PBE0-D3(BJ)//ωB97X-D3(BJ) run on gas-phase dissociative electron attachment e⁻ + Sn(SiMe3)Cl3 → Sn(SiMe3)Cl2⁻ + Cl (remark: not checked against measurements) finished: thermodynamic threshold energy at 0 K = 0.99 eV
B2GP-PLYP-D3(BJ)//ωB97X-D3(BJ) run on gas-phase dissociative ionization e⁻ + Hdmae → (CH3)2NCH2CH2⁺ (rearranged) + OH + 2 e⁻, parent molecule: 2-dimethylaminoethanol (remark: this method's mean absolute error is over its lab check's limit) finished: thermodynamic threshold energy at 0 K = 8.61 eV
CCSD(T)//ωB97X-D3(BJ) run on dissociative electron attachment to gas-phase Zr(SH) giving Zr⁻ + SH (remark: not checked against measurements; a ground state's spin is unsure; an atom's spin-orbit lowering may be too small; the neutral has a lower form) finished: thermodynamic threshold energy at 0 K = 3.00 eV
CCSD(T)//ωB97X-D3(BJ) run on the gas-phase dissociative electron attachment e⁻ + GaHF2 → GaF2 + H⁻ (remark: not checked against measurements) finished: thermodynamic threshold energy at 0 K = 2.74 eV
r2SCAN-D4//ωB97X-D3(BJ) run on process TiF3(NH3)(g) + e⁻ → TiF2(NH3)(g) + F⁺(g) + 2e⁻ (remark: not checked against measurements) finished: thermodynamic threshold energy at 0 K = 23.66 eV
PBE0-D3(BJ)//ωB97X-D3(BJ) run on gas-phase dissociative electron attachment e⁻ + MoCpMe(CO)3 → MoCp(CO)3 + CH3⁻ (remark: not checked against measurements) finished: thermodynamic threshold energy at 0 K = 1.94 eV
CCSD(T)//ωB97X-D3(BJ) run on dissociative attachment process e + WHF5 → F⁻ + WHF4 in the gas phase (remark: not checked against measurements) finished: thermodynamic threshold energy at 0 K = 0.92 eV
CCSD(T)//ωB97X-D3(BJ) run on F⁻ + SbCl2⁺ ion-pair channel of gas-phase SbFCl2 under electron impact (remark: not checked against measurements) finished: thermodynamic threshold energy at 0 K = 9.63 eV
PBE0-D3(BJ)//ωB97X-D3(BJ) run on the gas-phase dissociative ionization e⁻ + GeMe3(OH) → GeMe3⁺ + OH + 2 e⁻ (remark: not checked against measurements) finished: thermodynamic threshold energy at 0 K = 10.67 eV
r2SCAN-D4//ωB97X-D3(BJ) run on the gas-phase ion-pair formation e⁻ + TeH(NCO) → Te(NCO)⁺ + H⁻ + e⁻ (remark: not checked against measurements) finished: thermodynamic threshold energy at 0 K = 10.46 eV
PBE0-D3(BJ)//ωB97X-D3(BJ) run on electron-impact ion-pair formation from gas-phase RuH(PF3)4 yielding RuH(PF3)3⁺ and PF3⁻ (remark: not checked against measurements) finished: thermodynamic threshold energy at 0 K = 9.34 eV
PBE0-D3(BJ)//ωB97X-D3(BJ) run on gas-phase negative ion formation via e⁻ + MoO2HCl → Mo(O)HCl⁻ + O (remark: not checked against measurements) finished: thermodynamic threshold energy at 0 K = 4.49 eV
r2SCAN-D4//ωB97X-D3(BJ) run on gas-phase dissociative electron attachment e⁻ + SbMe2(NCO) → SbMe(NCO)⁻ + CH3 (remark: not checked against measurements) finished: thermodynamic threshold energy at 0 K = 0.93 eV
PBE0-D3(BJ)//ωB97X-D3(BJ) run on gas-phase dissociative ionization e⁻ + ZrCpF2 → ZrF2 + Cp⁺ + 2 e⁻ (remark: not checked against measurements; a ground state's spin is unsure) finished: thermodynamic threshold energy at 0 K = 12.82 eV
CCSD(T)//ωB97X-D3(BJ) run on the gas-phase ion-pair formation e⁻ + S3 → S2⁺ + S⁻ + e⁻, parent molecule: trisulfur (remark: not checked against measurements; spin-contaminated) finished: thermodynamic threshold energy at 0 K = 9.78 eV
PBE0-D3(BJ)//ωB97X-D3(BJ) run on Cl⁻ + SiHBr2⁺ ion-pair channel of gas-phase SiHClBr2 under electron impact (remark: not checked against measurements) finished: thermodynamic threshold energy at 0 K = 8.70 eV
PBE0-D3(BJ)//ωB97X-D3(BJ) run on gas-phase ion-pair formation e⁻ + dmbd → CH3C(CH2)C(CH)CH3⁺ (rearranged) + H⁻ + e⁻, parent molecule: 2,3-dimethyl-1,3-butadiene (remark: not checked against measurements) finished: thermodynamic threshold energy at 0 K = 10.06 eV
PBE0-D3(BJ)//ωB97X-D3(BJ) run on gas-phase dissociative electron attachment e⁻ + Si(CH2Ph)F3 → Si(CH2Ph)F2 + F⁻ (remark: not checked against measurements) finished: thermodynamic threshold energy at 0 K = 3.51 eV
PBE0-D3(BJ)//ωB97X-D3(BJ) run on F⁻ + BBr⁺ ion-pair channel of gas-phase BFBr under electron impact (remark: not checked against measurements) finished: thermodynamic threshold energy at 0 K = 11.90 eV
B2GP-PLYP-D3(BJ)//ωB97X-D3(BJ) run on Cl⁻ + CHBr2⁺ ion-pair channel of gas-phase CHClBr2 under electron impact (remark: not checked against measurements) finished: thermodynamic threshold energy at 0 K = 7.62 eV
B2GP-PLYP-D3(BJ)//ωB97X-D3(BJ) run on gas-phase electron-impact dissociative ionization Ru(OH) + e⁻ → OH⁺ + Ru + 2e⁻ (remark: not checked against measurements; an atom's spin-orbit lowering may be too small) finished: thermodynamic threshold energy at 0 K = 16.19 eV
B2GP-PLYP-D3(BJ)//ωB97X-D3(BJ) run on the gas-phase ion-pair formation e⁻ + SiCl2(NHMe2) → SiCl(NHMe2)⁺ + Cl⁻ + e⁻ (remark: not checked against measurements) finished: thermodynamic threshold energy at 0 K = 6.77 eV
PBE0-D3(BJ)//ωB97X-D3(BJ) run on gas-phase ion-pair formation e⁻ + Zn(tBu)2 → Zn(tBu)⁻ + tBu⁺ + e⁻ (remark: not checked against measurements) finished: thermodynamic threshold energy at 0 K = 8.12 eV
B2GP-PLYP-D3(BJ)//ωB97X-D3(BJ) run on gas-phase dissociative electron attachment e⁻ + ZnMe(NCO) → ZnMe + NCO⁻ (remark: not checked against measurements) finished: thermodynamic threshold energy at 0 K = 1.12 eV